We ran DFT-PBEsol on Br6 Fe1 In1 in P-1 and found that its E_form is -0.70 eV per atom.

We ran DFT-HSE06 on Ca1 P2 Rh1 Ru1 in I-4m2 and found that its E_form is -1.12 eV per atom.

When Al3 Rh1 in C2/c is calculated with DFT-HSE06, the E_form is -0.64 eV per atom.

When K1 Sb1 Te2 in R3m is calculated with DFT-r2SCAN, the E_form is -0.61 eV per atom.

When Ba1 Ge2 Ni2 O7 in I4/mmm is calculated with DFT-r2SCAN (remark: not the ground state), the E_form is -1.75 eV per atom.

We ran PBEsol+D3(BJ) on Ga3 In1 P3 Sb1 in P3m1 (remark: doubtful: it includes the strain energy of another functional's geometry) and found that its E_form is -0.17 eV per atom.

When VAuGa in P-62m is calculated with DFT (LDA) (remark: not the ground state; doubtful: it includes the strain energy of another functional's geometry), the E_form is 0.05 eV per atom.

When Cd1 Hg1 Mg5 S7 in R3m is calculated with r2SCAN+D3(BJ)+SOC (remark: doubtful: it includes the strain energy of another functional's geometry), the E_form is -1.38 eV per atom.